Computed values

SevenNet-l3i5 (machine-learned potential) gives CsLiSeO4 (F-43m, No. 216) an isotropic aggregate VP of 3.895 km s⁻¹, a transverse elastic wave velocity in the polycrystal of 2.016 km s⁻¹ and a Debye temperature ΘD from the average sound velocity of 245.5 K.
PBEsol gives indium phosphide (P-6m2, No. 187) an isotropic aggregate VP of 4.337 km s⁻¹, a transverse elastic wave velocity in the polycrystal of 2.121 km s⁻¹ and a Debye temperature ΘD from the average sound velocity of 256.9 K. Experiment gives InP (F-43m) a longitudinal speed of sound of 5.13 km/s and a transverse speed of sound of 3.08 km/s. Experiment gives InP (zincblende, F-43m) a Debye temperature of 321 K (0 K).
PET-OMAD-S (machine-learned potential) gives Mg6Al2N (Fm-3m) an isotropic aggregate VP of 6.588 km s⁻¹, a transverse elastic wave velocity in the polycrystal of 3.765 km s⁻¹ and a Debye temperature ΘD from the average sound velocity of 474.3 K.
PBEsol gives FeIr2Rh (I-4m2, No. 119) an isotropic aggregate VP of 5.495 km s⁻¹, a transverse elastic wave velocity in the polycrystal of 3.178 km s⁻¹ and a Debye temperature ΘD from the average sound velocity of 443.8 K.
PBEsol gives Al4GaP3Se3 (Pmm2) an isotropic aggregate VP of 5.338 km s⁻¹, a transverse elastic wave velocity in the polycrystal of 3.008 km s⁻¹ and a Debye temperature ΘD from the average sound velocity of 354.7 K.
EAM (force field) gives WNi3 (Pm-3n, No. 223) an isotropic aggregate VP of 4.321 km s⁻¹, a transverse elastic wave velocity in the polycrystal of 1.532 km s⁻¹ and a Debye temperature ΘD from the average sound velocity of 223.8 K.
PBEsol gives Pd8SnGe (C2/m) an isotropic aggregate VP of 4.560 km s⁻¹, a transverse elastic wave velocity in the polycrystal of 2.001 km s⁻¹ and a Debye temperature ΘD from the average sound velocity of 265.3 K.
PBEsol predicts that ScMgAl (Imma, No. 74) has an isotropic aggregate VP of 6.932 km s⁻¹, a transverse elastic wave velocity in the polycrystal of 4.146 km s⁻¹ and a Debye temperature ΘD from the average sound velocity of 503.1 K.
PET-OMat-S (machine-learned potential) gives CdYAuGa (F-43m, No. 216) an isotropic aggregate VP of 3.216 km s⁻¹, a transverse elastic wave velocity in the polycrystal of 1.366 km s⁻¹ and a Debye temperature ΘD from the average sound velocity of 166.9 K.
PET-OMAD-S (machine-learned potential) predicts that MgRh2In (Fm-3m, No. 225) has an isotropic aggregate VP of 5.129 km s⁻¹, a transverse elastic wave velocity in the polycrystal of 2.828 km s⁻¹ and a Debye temperature ΘD from the average sound velocity of 376.9 K.
SevenNet-l3i5 (machine-learned potential) gives Ti4C3N (Pm-3m, No. 221) an isotropic aggregate VP of 9.738 km s⁻¹, a transverse elastic wave velocity in the polycrystal of 5.799 km s⁻¹ and a Debye temperature ΘD from the average sound velocity of 884.0 K.
PBEsol predicts that Ca4YScSe6 (C2/m) has an isotropic aggregate VP of 5.090 km s⁻¹, a transverse elastic wave velocity in the polycrystal of 3.007 km s⁻¹ and a Debye temperature ΘD from the average sound velocity of 346.1 K.